Simulation summary

AgSbF6 [P42/mcm] by r²SCAN -> energy above hull 0.0 meV/atom, cohesive energy 3.56 eV/atom, density 4.89 g/cm³, formation energy with spin-orbit coupling -2.213 eV/atom; vs lab value: AgSbF6 (KSbF6 type, cubic, Ia-3): density 4.75 g/cm³ (pycnometry)
La4Ni2Zn3 [C2/m] by r²SCAN -> electrons per atom (filled shells, La 5d) 2.6, band centre from the Fermi level (filled shells, La 5d) -1.67 eV, electrons per atom (filled shells, La 4f) 0.2, band centre from the Fermi level (filled shells, La 4f) -1.29 eV, electrons per atom (filled shells, Ni 3d) 8.9, band centre from the Fermi level (filled shells, Ni 3d) -1.97 eV
Sr2SnVO6 [P21/c, #14] by r²SCAN+U -> hole mass (at 14° from the normal to the bc plane) 7.9 m_e, hole mass (along b) 8.0 m_e, hole mass (at 14° from c) 15 m_e
Ba4Sr2La2Co4O15 [Cc, #9] by r²SCAN+U -> electron density of states mass 8.2 m_e, effective density of conduction states at 300 K 5.9e+20 per cm³, distance to the next conduction band of its spin 0.00 eV, distance to the conduction bottom of the other spin 0.07 eV, hole mass 20 m_e, hole density of states mass 9.2 m_e
Li3RhPa2Se6 [C2/m, #12] by r²SCAN -> site moments (Rh) 0.17 μB, site moments (Pa) 0.74 μB
MoN [P63/mmc] by r²SCAN (remark: metallic, and in good metals electrons carry most of the heat) -> electronic thermal conductivity by Wiedemann Franz at 300 K 39 W/(m K), bulk over shear modulus 1.65, longitudinal sound speed 8.58 km/s, transverse sound speed 4.97 km/s, mean sound speed 5.51 km/s, Debye temperature 762 K, minimum lattice thermal conductivity 2.2 W/(m K)
Pb3Se2Cl2 [C2/m, #12] by r²SCAN+rVV10 shifted to the HSE06 gap -> refractive index at 589 nm (at 22° from c) 2.84, refractive index at 589 nm (at 18° from a) 3.48, refractive index at 589 nm (along b) 3.72
Sc2Ru3Al [Cmmm, #65] by r²SCAN -> interband ε2 (0.5 eV) 66, interband ε2 (0.75 eV) 37, interband ε2 (1 eV) 30, interband ε2 (1.25 eV) 17, interband ε2 (1.5 eV) 11, interband ε2 (2 eV) 7.4
GeTeSe [Immm, #71] by r²SCAN+rVV10 -> interband ε2 (0.5 eV) 2.9, interband ε2 (0.75 eV) 2.7, interband ε2 (1 eV) 0.68, interband ε2 (1.25 eV) 0.79, interband ε2 (1.5 eV) 1.2, interband ε2 (2 eV) 4.9
C13H12O2S2 [P-1] by r²SCAN+rVV10 -> energy of formation -0.07 eV/atom
HfGeVO6 [P42nm] by r²SCAN+U shifted to the HSE06 gap -> refractive index at 589 nm (across c) 2.24, refractive index at 589 nm (along c) 2.30
BaAgAu2Sn [I-4m2] by r²SCAN -> states at the Fermi level per eV per atom of its element (Ba 5d) 0.39, states at the Fermi level per eV per atom of its element (Ag 4d) 0.042, states at the Fermi level per eV per atom of its element (Au 5d) 0.10, states at the Fermi level per eV per atom of its element (Sn 5s) 0.034, states at the Fermi level per eV per atom of its element (Sn 5p) 0.93
CuPtRhS4 [Imma, #74] by r²SCAN -> electrons per atom (filled shells, Cu 3d) 9.7, band centre from the valence band top (filled shells, Cu 3d) -2.05 eV, electrons per atom (filled shells, Pt 5d) 8.3, band centre from the valence band top (filled shells, Pt 5d) -4.30 eV, electrons per atom (filled shells, Rh 4d) 7.8, band centre from the valence band top (filled shells, Rh 4d) -2.66 eV
Sr2Au3Bi [Fmmm, #69] by r²SCAN -> interband ε2 (3 eV) 9.2, interband ε2 (5 eV) 5.7
AlVTe2O8 [P21/c] by r²SCAN+rVV10 -> mean electron mass 3.10 m_e
BaAgAu2 [R-3m, #166] by r²SCAN -> field gradient Vzz (Ba) -6.34 ×10²¹ V/m², field gradient's asymmetry (Ba) 0.00, quadrupole coupling size (Ba) 36.2 MHz, highest NQR line (Ba) 18.1 MHz, field gradient Vzz (Ag) 10.4 ×10²¹ V/m², field gradient's asymmetry (Ag) 0.00
K3AmO4 [P2/c] by r²SCAN -> effective density of valence states at 300 K 3.3e+20 per cm³, distance to the next valence band of its spin 0.00 eV, distance to the valence top of the other spin 1.05 eV
ZrCrAl6 [P4/mmm, #123] by r²SCAN -> absorption of a small sphere in water (400 to 700 nm) 8.9 μm²/μm³, absorption of a small sphere in water (700 to 1350 nm) 4.8 μm²/μm³
Ca2AgAl [P4/mmm] by r²SCAN -> states at the Fermi level 0.61 per eV per atom
Zr2Au2In [P4/mbm, #127] by r²SCAN -> reflectance (450 nm) 53 %, reflectance (550 nm) 54 %, reflectance (633 nm) 53 %, reflectance (650 nm) 54 %
CsYSeS [P-3m1, #164] by r²SCAN+rVV10 -> electrons per atom (filled shells, Cs 5p) 6.0, band centre from the valence band top (filled shells, Cs 5p) -8.37 eV, electrons per atom (filled shells, Y 4d) 1.7, electrons per atom (filled shells, Se 4p) 4.9, band centre from the valence band top (filled shells, Se 4p) -1.53 eV, electrons per atom (filled shells, S 3p) 5.0
Sr3Ni4Sn4 [I-43m, #217] by r²SCAN -> interband ε2 (3 eV) 11, interband ε2 (5 eV) 6.3
Ir2Cd3H12 [P1, #1] by HSE -> calculated least direct gap 4.19 eV, calculated band gap with spin-orbit coupling 3.55 eV, calculated least direct gap with spin-orbit coupling 4.15 eV
Ca3AgO [Pm-3m] by r²SCAN -> nearest neighbours (Ca–O) 2.40 Å, nearest neighbours (Ca–Ag) 3.40 Å